gas-phase reaction MnCp(C2Me2)(CO)2 → MnCp(CO)2 + butyne, C2Me2: 2-butyne, butyne: 2-butyne by CCSD(T)//PBE0-D3(BJ) (remark: a ground state's spin is unsure) → ΔH<sub>diss</sub>(298 K) of the bond 154.0 kJ mol⁻¹
(101) surface of α-cristobalite SiO<sub>2</sub> with a single-silanol density of 4.9 nm⁻², surface O atom (bonded to Si, and to Si of the adsorbate; 0.4 Å below the adsorbate-free surface's top heavy atom) beside the adsorbed product of the step O-Si(nPr)Cl2* + H2O → O-Si(nPr)Cl(OH)* + HCl (earlier: Si(nPr)Cl3 binds at O-H and loses Cl as HCl), at a coverage of 0.61/nm² by r2SCAN on r2SCAN+rVV10 geometries (remark: the product may have lower forms) → ground-state q<sub>Bader</sub>(O) -1.64 e, q<sub>Bader</sub>(O) with the core hole (hole charge included) -0.92 e
the aqueous equilibrium [Ge(C2H4NO2)(OH)3(H2O)] + C2H5NO2 ⇌ [Ge(C2H4NO2)2(OH)2] + 2 H2O, ligand, in any protonation state: glycinate by ωB97M-V/SMD//B3LYP-D4 with 12 explicit outer waters (remark: not checked against measurements, and ωB97M-V/SMD's mean absolute error on binding constants is 1.8 log units) → log_10 K (25 °C) 3.2, ΔG°_rxn(25 °C) -18.5 kJ mol⁻¹
a free-standing (01-12) film of 8 cation layers cut from α (corundum, R-3c) Al2O3, indexed on a 4.8 × 4.8 × 13.0 Å cell, at +2% biaxial strain, bare by one-shot HSE06 on r2SCAN+rVV10 orbitals and geometries (remark: not checked against measurements) → surface energy per unit area (mean of both faces, relative to the equally strained crystal) 1.8 J m⁻², energy relative to the bulk α (corundum, R-3c) phase without strain 369.1 meV per cation, energy of the equally strained crystal that it was cut from relative to the bulk α (corundum, R-3c) phase without strain 21.7 meV per cation
elementary step cyclo-C5* → CCCCC* on the Mo(321) surface, ring-C5: a ring of bare carbon atoms by rev-vdW-DF2 (remark: this method missed its lab check) → intrinsic activation energy of the surface step, from the adsorbed reactant 0.36 eV
polar orthorhombic (Pca21) ZrO2 with Ga on 3.12% of the cation sites and F on 1.56% of the anion sites, stress-free, one quasi-random Zr31GaO63F cell, uniform polarization reversal with the polar and spacer layers swapping roles by r2SCAN+rVV10 → mean anion displacement between the two polarization states, relative to the cations 0.545 angstrom, path-averaged effective charge of an anion -1.95 e
4H-SiC (P63mc), P on C's site, 4H polytype, quasi-cubic (k) C site, charge +1, no free-carrier scattering, 1e20 defects/cm³, averaged over directions by HSE06 (partly with r2SCAN force constants) + T-matrix and Boltzmann transport (remark: the same calculation in r2SCAN missed its lab check on dopants that give free carriers; the defect's scattering is probably a little low) → κ<sub>lat</sub> at room temperature with the defect modeled as a pure force-constant perturbation 368 W/m-K
chlorine incorporated in place of oxygen in a low-density amorphous InGaZnO<sub>4</sub> network (mass density 5.24 g/cm³), at E<sub>F</sub> = E<sub>CBM</sub>, against ½Cl<sub>2</sub> and ½O<sub>2</sub> by hybrid DFT (HSE06) (remark: a learned potential made the glass; not checked against measurements; some of its traps are shallow in r2SCAN, and may ionise in a larger cell) → σ of the defect formation energy E^f over all sampled sites for q = -1 0.47 eV
gaseous In(vinyl)3, name: trivinylindium by CCSD(T)//ωB97X-D3(BJ) (remark: not checked against measurements) → vertical ionization energy 9.28 eV, adiabatic IE 8.35 eV, vertical electron affinity EA_v 0.10 eV, EA_adiab 0.57 eV, negative-ion vertical detachment energy 1.26 eV
a-In-Ga-O (In:Ga = 1:1) containing an H_i defect by HISS (remark: a learned potential made the glass; not checked against measurements; some of its traps are shallow in r2SCAN, and may ionise in a larger cell) → spread (1σ) of the +1/-1 defect transition level over sites 0.18 eV, spread (1σ) of the +1/-1 defect transition level over sites, once any downhill hop has occurred in each charge state 0.18 eV
the gas-phase dissociative electron attachment e⁻ + AuCl3 → AuCl2 + Cl⁻ by ωB97M-V//ωB97X-D3(BJ) (remark: not checked against measurements) → thermochemical onset at 0 K -2.29 eV
reaction of the H<sub>2</sub>PO<sub>4</sub>⁻ anion with Si(OH)<sub>2</sub>F–OSiH<sub>3</sub> (model compound for SiO<sub>2</sub>) that cleaves the Si–O linkage in water, associative pathway, 3 additional explicit waters, etchant concentration 1 mol/L by ωB97M-V/SMD//B3LYP-D4 (remark: this method missed its lab check; in ωB97M-V/SMD it lies below a neighboring minimum, so is no barrier from that side) → Gibbs free energy of the second transition state (H transfer) relative to the separated reactants at 25 °C 38.3 kJ mol⁻¹
SiMe3Cl adsorbed on bare Ir(111), coverage 0.98 per nm², intact by rev-vdW-DF2 (remark: the same calculation in r2SCAN+rVV10 missed its lab check; at best metastable, as a reacted form is lower in r2SCAN+rVV10) → adsorption energy (negative if bound) -0.59 eV
diamond cubic Si (Fd-3m), B on Si's site next to Zn on Si's site, net spin 0 μB at charge -1 and 1 μB at charge -2 by HISS (remark: the pair isn't bound at some charges; this method missed its lab check) → double acceptor level (-1/-2) above E<sub>v</sub> 1.08 eV, double acceptor level (-1/-2) below E<sub>c</sub> 0.34 eV
the reaction COH* → OH* + C* on Ru(10-15) by rev-vdW-DF2 (remark: this method missed its lab check) → intrinsic activation energy of the surface step, from the adsorbed reactant 0.37 eV
hydrogen interstitial (H_i) in a-In-Ga-Zn-O with In:Ga:Zn = 2:1:3, realization no. 3 of the 162-atom cell by DD-PBE0 (remark: a learned potential made the glass; the activation energy is too high, to judge by measurements) → long-range diffusion barrier relative to the most stable site, q = +1 1.32 eV
GeSi<sub>3</sub> (P-4m2, #115), Re substituting for Si, ordered alloy, 1c site with 4 Si nearest neighbors at an average distance of 2.36 Å by DD-RSH-CAM (remark: this method missed its lab check on levels) → ZPL energy for electron capture by the 0 charge state 0.59 eV, d<sub>FC</sub> (electron capture, initial charge state 0) 0.05 eV, luminescence band maximum for radiative capture of an electron by the defect with charge 0 0.54 eV, emission FWHM at room temperature for electron capture in charge state 0 0.12 eV
pair of neutral Ne and La atoms in vacuum, lowest-energy state found, with respect to the isolated atoms by scalar-relativistic LDA (remark: not checked against measurements) → interatomic potential energy U(r) at r = 0.2 Å 9885.1 eV, interatomic potential energy U(r) at r = 0.25 Å 6075.1 eV, interatomic potential energy U(r) at r = 0.3 Å 4023.1 eV, interatomic potential energy U(r) at r = 0.35 Å 2783.9 eV, interatomic potential energy U(r) at r = 0.4 Å 1961.1 eV, interatomic potential energy U(r) at r = 0.45 Å 1410.7 eV
a (001) superlattice of rutile TiO2 and SnO2, 7 and 1 cation planes in turn, stress-free, space group Pmna by DFT (PBEsol) (remark: not checked against measurements) → lowest non-acoustic phonon frequency at the gamma point (48-atom cell, LO-TO splitting omitted) 38 cm^-1, highest Γ-point optical phonon frequency (48-atom cell, without LO-TO splitting) 788 cm^-1
amorphous phase of In-Ga-Zn-O with 1:4:1 cation stoichiometry, Ga atom (bonded to 4 O; 3.89 Å from the defect) at interstitial H (charge +1; as a hydroxyl; nearest metals Ga at 2.4 Å, Ga at 2.5 Å, Ga at 2.6 Å, Ga at 2.6 Å and In at 2.7 Å) by LAK on r2SCAN geometries (remark: such values missed their lab check; a learned potential made the glass) → C_Q (e²qQ/h) of ⁷¹Ga 24.3 MHz
aqueous cleavage of the Si-Cl bond of Si(OSiH3)(OH)2-Cl (a cluster model of SiO2 with leftover Cl) by F⁻, associative pathway, 3 additional explicit waters, etchant concentration 1 mol/L by ωB97M-V/SMD//B3LYP-D4 (remark: this method missed its lab check; the change with temperature is unreliable) → Gibbs energy of activation at 80 °C taken as the largest increase from the reactants or any preceding minimum 35.0 kJ mol⁻¹, log10 k (Eyring, per bond, k in s⁻¹, 80 °C, 1 M etchant) 7.7
gallium antimonide (GaSb) (F-43m, #216), Sb vacancy at the antiphase boundary on (110), +1 charge state, referenced to the corresponding site in the bulk by PBEsol on rescaled r2SCAN geometries (VASP) (remark: not checked against measurements) → relative energy of the site adjacent to 3 Ga and 1 Sb atoms at a distance of 1.2 Å from the middle of the fault -0.545 eV, site energy at 3.2 Å from the fault center with 4 Ga neighbors -0.036 eV
atomic iodine adsorbed as a layer on Al-terminated NiAl(100), periodic surface cell of 1.0 square nanometres by RPBE//rev-vdW-DF2 (remark: not checked against measurements) → average formation energy per adsorbed species at 1.0 per square nanometre, relative to I2 in the gas phase -1.86 eV, average formation energy per adsorbed species at 2.0 per square nanometre, relative to I2 in the gas phase -1.86 eV, average formation energy per adsorbed species at 3.0 per square nanometre, relative to I2 in the gas phase -1.85 eV, average formation energy per adsorbed species at 4.0 per square nanometre, relative to I2 in the gas phase -1.83 eV, average formation energy per adsorbed species at 5.0 per square nanometre, relative to I2 in the gas phase -1.72 eV, average formation energy per adsorbed species at 6.0 per square nanometre, relative to I2 in the gas phase -1.62 eV
w-AlN with 18.8% Hf and 6.25% compensating vacancies on the cation sublattice, zero pressure, one Al<sub>36</sub>Hf<sub>9</sub>N<sub>48</sub> SQS, single-domain state by DFT-LDA (remark: the same calculation in r2SCAN+rVV10 missed its lab check) → piezoelectric strain constant d<sub>33</sub> 21.3 pm/V, piezoelectric strain constant d<sub>31</sub> -6.8 pm/V, piezoelectric strain constant d<sub>15</sub> -3.6 pm/V, effective thin-film piezoelectric constant d33,f, clamped in plane, along c 13.94 pm/V
amorphous Si3N4 with 4.3 F and 4.3 NH per nm², reaction BuSH → SBu* + H* (by S-H scission, opening one of the surface's Si-N bonds; BuSH = butanethiol), 1.16 nm² cell, gas at 10 Pa by transition-state theory on HSE06-D3(BJ)//r2SCAN+rVV10 (remark: r2SCAN+rVV10 missed its lab check on sticking probabilities; its edge-sharing tetrahedra may be unusually reactive; one patch of a glass that a learned potential made; the slab has a lower form) → E<sub>a</sub>(from adsorbed state, 250 °C) in the Arrhenius rate law 0.94 eV, log10 of the surface reaction rate constant relative to the adsorbed state, k in s⁻¹, T = 250 °C 2.7, log10 of the reverse rate constant in s⁻¹ at 250 °C 4.9, log10 of the one-way (forward) rate per site in s⁻¹ at 250 °C, with no reverse reaction -3.1
gas-phase reaction MoF3(OH)2 → MoF3(OH) + OH by a collision-limit estimate on PBE0-D3(BJ) (remark: not checked against measurements) → log10 of an upper bound on the high-pressure rate constant in s⁻¹ at 200 °C -17.5, log10 of an upper bound on the high-pressure rate constant in s⁻¹ at 300 °C -11.2, log10 of an upper bound on the high-pressure rate constant in s⁻¹ at 400 °C -6.8
RuAl (Pm-3m), randomly placed Ru vacancies, 11.8 per 100 lattice sites, or 24% of the Ru sites by DFT (PBEsol) → root-mean-square displacement of atoms from their ideal lattice positions 0.05 angstrom, largest principal strain against the perfect crystal at equal volume (in any cell, uncertain by up to 2 points) 0.3 %
pair of neutral In and Bi atoms in vacuum, spin treatment: unrestricted, state: lowest found by scalar-relativistic CCSD(T) (remark: unlike r2SCAN's) → difference between the numbers of majority- and minority-spin electrons at 2.2 Å 0.00
AlEt3 adsorbed on TiN(111), with a full layer of NH in the places of the next N, coverage 1.08 × 10¹⁴ cm⁻², molecular state by r2SCAN+rVV10 (remark: an idealized termination) → net Bader charge of the adsorbate 0.03 e, ΔΦ 1.53 eV
an isolated pair of neutral B and Xe atoms, lowest electronic state found, relative to the separate atoms by scalar-relativistic PBE0 (remark: not checked against measurements) → interatomic potential energy U(r) at r = 0.45 Å 812.6 eV, interatomic potential energy U(r) at r = 0.5 Å 615.3 eV, interatomic potential energy U(r) at r = 0.6 Å 362.1 eV, interatomic potential energy U(r) at r = 0.7 Å 223.5 eV, interatomic potential energy U(r) at r = 0.8 Å 145.2 eV, interatomic potential energy U(r) at r = 0.9 Å 98.12 eV
Pca2_1 Hf<sub>0.5</sub>Zr<sub>0.5</sub>O<sub>2</sub> (111) slab in vacuum (5 cation layers), 4 H<sub>2</sub>O adsorbed for every 45 Å² of each face, alternately stacked Hf and Zr planes, polar direction parallel to c by r2SCAN+rVV10 (remark: not checked against measurements; some molecules are loosely bound and turn easily; sensitive to the arrangement of H; the k-mesh can miss a band edge) → EA (bulk band edge, positive polar face) 0.61 eV, EA (bulk band edge, negative polar face) 2.05 eV
clean Si0.5Ge0.5(001)-2×1, band of the wag of AsH2 bonded to Si (one mode per cell) at the reacting site after the step AsH3(g) → AsH2* + H* (at the two atoms of one dimer (bare Si and bare Si)), slab model with a cell area of 2.5 nm² by DFT (PBEsol) (remark: not checked against measurements; the product may have lower forms) → IR intensity per cell from the dynamic dipole normal to the surface 3.1 km/mol